formula & system & theory & remark & s-orbital spin population in the atom's PAW sphere [electrons] & on-site p spin magnetisation within the PAW radius [electrons] \\
\hline
amorphous Ga-Zn-O with Ga:Zn = 5:1 & O atom (neighbours Ga at 1.86 Å (which has 5 O), Ga at 1.87 Å (3 O), Ga at 1.87 Å (4 O); 2.99 Å from the defect) at an O vacancy with one H 2.3 Å away (charge 0; as H on metal; the missing O was bonded to 3 Ga; the metals nearest to the vacant site are Ga at 1.8 Å, Ga at 2.0 Å, Ga at 2.2 Å, Ga at 3.1 Å and Zn at 3.4 Å) & HSE06 on r²SCAN geometries & a learned potential made the glass; this form is never the stable one in HSE06 & 0.006 & 0.033 \\